crystal, space group, system, method, remark, result
Ti6VMoC4, R3m, "neutral Ti vacancy (site 1 of 2), 24-atom cell", r2SCAN, -, mean density of states in a window of roughly ±0.4 eV centred on EF 0.603 states/eV per atom
Ti5TaIn4, P4/mmm, "neutral C interstitial, 40-atom cell", r2SCAN, -, mean density of states in a window of roughly ±0.4 eV centred on EF 0.797 states/eV per atom
MgGa₆Al, P4/mmm, "substitutional Sn impurity at the Ga site (next to 8 Ga and 4 Mg), dopant: Sn, 16.7%", rSCAN, -, mean density of states in a window of roughly ±0.4 eV centred on EF 0.372 states/eV per atom
Sr₂MgAu₃Al₄, P-4m2, "neutral Au on the Al site (site 2 of 3), supercell of 30 atoms", r2SCAN, -, mean density of states in a window of roughly ±0.4 eV centred on EF 0.468 states/eV per atom
VFe₃Mn₂Ge₂N₂, Fmm2, -, r2SCAN, -, mean density of states in a window of roughly ±0.4 eV centred on EF 0.618 states/eV per atom; spin polarization ratio near the Fermi energy -37.92 %; max. atomic spin moment ms 2.966 μB
Cr₂Rh, Fd-3m, "substitutional Ni impurity at the Cr site, 1-in-16 replacement", BLYP, -, mean density of states in a window of roughly ±0.4 eV centred on EF 0.961 states/eV per atom
Y₂Ir₂O₇ (yttrium iridate), Fd-3m, -, r2SCAN, -, mean density of states in a window of roughly ±0.4 eV centred on EF 0.414 states/eV per atom
YPd₂Si, Pnma, -, r2SCAN, -, mean density of states in a window of roughly ±0.4 eV centred on EF 0.380 states/eV per atom
ZrNb5N6, R32, -, r2SCAN+D3(BJ)-ATM+SOC, -, mean density of states in a window of roughly ±0.4 eV centred on EF 0.283 states/eV per atom
Pt₅Zn₂Al, Pbam, "substitutional Ag impurity at the Pt site (next to 1 Al, 7 Pt and 4 Zn), 1-in-20 replacement", PBEsol, -, mean density of states in a window of roughly ±0.4 eV centred on EF 0.338 states/eV per atom
Zr₅Te₄, I4/m, -, r2SCAN, -, mean density of states in a window of roughly ±0.4 eV centred on EF 0.626 states/eV per atom
rock salt indium monophosphide, Fm-3m, "substitutional Pt impurity at the In site, 1-in-16 replacement", PBEsol, -, mean density of states in a window of roughly ±0.4 eV centred on EF 0.446 states/eV per atom
Sr₂Pd, Pnma, "(001) slab, d_slab = 14.5 Å", PBEsol, -, mean density of states in a window of roughly ±0.4 eV centred on EF 0.566 states/eV per atom
MgLa₂Y, P4mm, "neutral La on the Mg site, supercell of 32 atoms", r2SCAN, -, mean density of states in a window of roughly ±0.4 eV centred on EF 1.275 states/eV per atom
La₄As₂TeS, Imma, "neutral La vacancy (next to 3 As, 1 S and 2 Te), supercell of 32 atoms", r2SCAN+SOC, -, mean density of states in a window of roughly ±0.4 eV centred on EF 0.321 states/eV per atom
CaYPd₆, P-6m2, -, SOGGA, -, mean density of states in a window of roughly ±0.4 eV centred on EF 0.811 states/eV per atom
Ti2Nb6GaB7, Cm, close pair, HSE06, -, mean density of states in a window of roughly ±0.4 eV centred on EF 0.231 states/eV per atom
LaZn2Ga, Pmma, -, PBEsol, -, mean density of states in a window of roughly ±0.4 eV centred on EF 0.441 states/eV per atom
Pd₈Al₇Ir, P1, dopants on mutually distant sites, r2SCAN, "doubtful: the average over energy may be far from the value at the Fermi level itself, and can even change the other way", mean density of states in a window of roughly ±0.4 eV centred on EF 0.377 states/eV per atom
Ca₄Bi₂Sb, I-42d, -, HISS+SOC, -, mean density of states in a window of roughly ±0.4 eV centred on EF 0.436 states/eV per atom
ScTiN, Pnma, "neutral Sc on the Ti site, supercell of 24 atoms", r2SCAN+rVV10, -, mean density of states in a window of roughly ±0.4 eV centred on EF 0.718 states/eV per atom
Mg₁₄SiSb, P-6m2, "substitutional Li impurity at the Mg site (next to 10 Mg and 2 Sb), dopant: Li, 2.38%", PBEsol, -, mean density of states in a window of roughly ±0.4 eV centred on EF 0.385 states/eV per atom
InSn₂Se₄, I-42d, -, HSE06, -, mean density of states in a window of roughly ±0.4 eV centred on EF 0.230 states/eV per atom
LaMnGe, P4/nmm, "Sn substituting for Ge, 1 in 8", PBEsol, -, mean density of states in a window of roughly ±0.4 eV centred on EF 0.967 states/eV per atom; spin polarization ratio near the Fermi energy -40.84 %; total spin magnetic moment of the cell 14.12 μB; max. atomic spin moment ms 2.090 μB